According to DD-r²SCANH, the beryllium zinc sulfide BeZnS<sub>2</sub> [I-42d, No. 122] has a calculated largest spacing between adjacent energy levels near the Fermi level of 4.618 eV and a calculated E<sub>gap</sub> (HOMO-LUMO) of 4.618 eV.

At the r2SCAN level, the cadmium mercury zinc selenide Cd<sub>2</sub>Hg<sub>2</sub>ZnSe<sub>5</sub> [I-4m2, No. 119] shows a calculated largest spacing between adjacent energy levels near the Fermi level of 0.296 eV and a calculated E<sub>gap</sub> (HOMO-LUMO) of 0.296 eV.

At the HSE06 level, Bi substituting for Al in 2H-CuAlO2 [P63/mmc] (1 in 8) shows a calculated largest spacing between adjacent energy levels near the Fermi level of 2.498 eV and a calculated E<sub>gap</sub> (HOMO-LUMO) of 2.498 eV.

At the r2SCAN level, a Sb-on-Te substitution (SbTe) (site 3 of 3) in ordered PbSe<sub>0.25</sub>Te<sub>0.75</sub> [R-3m, No. 166] (16.7% Sb-doped) shows a calculated largest spacing between adjacent energy levels near the Fermi level of 0.225 eV and a calculated E<sub>gap</sub> (HOMO-LUMO) of 0.000 eV.

At the LDA level, a neutral Pb vacancy (VPb) (site 1 of 4) in Pb<sub>6</sub>SeTe<sub>5</sub> [Pmmm, No. 47] (supercell size: 24 atoms) shows a calculated largest spacing between adjacent energy levels near the Fermi level of 0.849 eV and a calculated E<sub>gap</sub> (HOMO-LUMO) of 0.000 eV.

According to HSE06, SrTeO<sub>4</sub> (strontium tellurate) [I4<sub>1</sub>/a, No. 88] has a calculated largest spacing between adjacent energy levels near the Fermi level of 4.293 eV and a calculated E<sub>gap</sub> (HOMO-LUMO) of 4.293 eV.

At the DD-r²SCANH level, an O-on-F substitution (OF) in strontium chromium fluoride SrCrF<sub>4</sub> [I4/mcm, No. 140] (substitution level 1/16) shows a calculated largest spacing between adjacent energy levels near the Fermi level of 6.017 eV, a calculated E<sub>gap</sub> (HOMO-LUMO) of 6.017 eV, a total magnetic moment per cell of 15 μ_B and a maximum site-projected spin moment of 3.322 μ_B.

At the HSE06 level, a S-on-Se substitution (SSe) (site 2 of 2) in AlGaMgSe<sub>2</sub>Te<sub>2</sub> [P1, No. 1] (10% S-doped) shows a calculated largest spacing between adjacent energy levels near the Fermi level of 2.575 eV and a calculated E<sub>gap</sub> (HOMO-LUMO) of 2.575 eV.

At the LAK level, a Br-on-O substitution (BrO) (next to 1 Te) in γ-tellurium dioxide (substitution level 1/16) (remark: doubtful) shows a calculated largest spacing between adjacent energy levels near the Fermi level of 1.385 eV. In the lab, undoped TeO2 (α, P41212) shows an optical gap of 3.75 eV.

According to WC, a neutral antimony antisite on the lutetium site in LuSb2O4Cl [P4/mmm] (periodic cell with 32 atoms) has a calculated largest spacing between adjacent energy levels near the Fermi level of 0.641 eV and a calculated E<sub>gap</sub> (HOMO-LUMO) of 0.641 eV.

At the HSE06 level, a Ge-on-P substitution (GeP) (site 7 of 7) in indium gallium phosphide In<sub>4</sub>Ga<sub>3</sub>P<sub>7</sub> [R3m, No. 160] (substitution level 1/21) shows a calculated largest spacing between adjacent energy levels near the Fermi level of 0.818 eV and a calculated E<sub>gap</sub> (HOMO-LUMO) of 0.000 eV.

According to r2SCAN, Mg substituting for Bi in CaBi2O4 [C2/m] (1 in 8) has a calculated largest spacing between adjacent energy levels near the Fermi level of 2.179 eV and a calculated E<sub>gap</sub> (HOMO-LUMO) of 0.000 eV.

At the r2SCAN level, a Mn-on-Ga substitution (MnGa) in GaN (gallium nitride) [P4<sub>2</sub>/mnm, No. 136] (substitution level 1/16) (remark: doubtful) shows a calculated largest spacing between adjacent energy levels near the Fermi level of 0.796 eV. Experiment gives undoped GaN (2H, P63mc) a band gap of 3.4 eV.

At the HSE06 level, a La-on-Ba substitution (LaBa) in BaI<sub>2</sub>O<sub>6</sub> [C2/c, No. 15] (substitution level 1/4) shows a calculated largest spacing between adjacent energy levels near the Fermi level of 4.506 eV and a calculated E<sub>gap</sub> (HOMO-LUMO) of 0.000 eV.

At the mBEEF level, Ca<sub>3</sub>BPO<sub>3</sub> [P6<sub>3</sub>/mmc, No. 194] shows a calculated largest spacing between adjacent energy levels near the Fermi level of 3.249 eV and a calculated E<sub>gap</sub> (HOMO-LUMO) of 3.249 eV.

At the r2SCAN level, a Si-on-B substitution (SiB) in MgBa<sub>2</sub>B<sub>2</sub>O<sub>6</sub> [R-3m, No. 166] (25% Si-doped) shows a calculated largest spacing between adjacent energy levels near the Fermi level of 1.629 eV and a calculated E<sub>gap</sub> (HOMO-LUMO) of 1.508 eV.